Simulation summary

## Sr2TiMnSe6 in Fm-3m
PBE results
remark: doubtful: it includes the strain energy of another functional's geometry
formation energy: -1.1 eV/atom

## TiAs in P6_3/mmc
PBE results
remark: doubtful: it includes the strain energy of another functional's geometry
formation energy: -0.8 eV/atom

## HfSiC2 in P3m1, ordered, space group P3m1, 12% unlike pairs
MACE-MPA-0 (machine-learned potential) results
formation energy: -0.2 eV/atom

## InGa2AlO6 in R3
PBE results
formation energy: -2.0 eV/atom

## InSbSe3, sheet
PET-MAD-S 1.6 (machine-learned potential) results
formation energy: -0.4 eV/atom

## ReSTe in R3m
rev-vdW-DF2 results
formation energy: -0.1 eV/atom

## CuInTe2 in R-3m
PBEsol results
formation energy: -0.1 eV/atom
observed: CuInTe2 (I-42d): formation enthalpy -107.1 kJ/mol

## TiNbCrN3 in P-3m1, ordered, space group P-3m1, 0% unlike pairs
PBEsol results
formation energy: -1.2 eV/atom

## Tl2Ga2SeTe3 in Pma2
PBEsol results
formation energy: -0.4 eV/atom

## TaVN2 in P-6
PBEsol results
formation energy: -1.2 eV/atom

## BiSbS3 in Immm
MACE-MPA-0 (machine-learned potential) results
formation energy: 0.0 eV/atom

## MgAlLuO4 in I4mm
LDA results
formation energy: -2.7 eV/atom

## V2CoAu in P4/mmm
MACE-MPA-0 (machine-learned potential) results
formation energy: 0.0 eV/atom

## ZrSi5C3Ge3 in Pm
PBEsol results
formation energy: 0.2 eV/atom

## Cd7S4Se3 in R3m
LAK results
remark: doubtful: it includes the strain energy of another functional's geometry
formation energy: -0.9 eV/atom

## TiTaCSi in P4/mmm
MACE-MPA-0 (machine-learned potential) results
formation energy: -0.1 eV/atom

## eta-Cu2In
PBEsol results
formation energy: 0.1 eV/atom
observed: formation enthalpy -24 kJ/mol (η)

## TaSbSe5 in I4mm
MS2 results
remark: doubtful: it includes the strain energy of another functional's geometry
formation energy: 0.1 eV/atom

## ErNbC2 in R-3m
MACE-MPA-0 (machine-learned potential) results
formation energy: -0.5 eV/atom

## Rb2Hf2O5 in P4/mmm
revTPSS results
remark: doubtful: it includes the strain energy of another functional's geometry
formation energy: -2.7 eV/atom

## ordered MoSe1.5Te0.5 in P3m1
r2SCAN+rVV10 results
remark: doubtful: it includes the strain energy of another functional's geometry
formation energy: -0.6 eV/atom

## SnZnO2 in P4/nmm
LDA results
remark: doubtful: it includes the strain energy of another functional's geometry
formation energy: -1.4 eV/atom

## ordered Si3.5Ge1.5C2 in R3m
PET-MAD-S 1.6 (machine-learned potential) results
formation energy: 0.3 eV/atom

## Tl2InBiF6 in Fm-3m
PBEsol results
formation energy: -1.9 eV/atom

## Ge2NbAsTe5 in P3m1
rev-vdW-DF2 results
formation energy: -0.1 eV/atom

## CoFe in Fd-3m
MACE-MPA-0 (machine-learned potential) results
formation energy: 0.1 eV/atom

## TaRuCoAl in P4mm
MS2 results
remark: doubtful: it includes the strain energy of another functional's geometry
formation energy: -0.5 eV/atom

## HfNb2O6 in I4/mmm
MACE-MPA-0 (machine-learned potential) results
formation energy: -2.8 eV/atom

## HgZrTa2O8 in Cm
PBE results
formation energy: -2.5 eV/atom

## LaCr2B6 in Immm
PBEsol results
formation energy: -0.6 eV/atom

## AlTaO4 in I-4m2
PBE results
formation energy: -2.9 eV/atom

## Ga2Te5 in I4/m
PBE results
formation energy: -0.2 eV/atom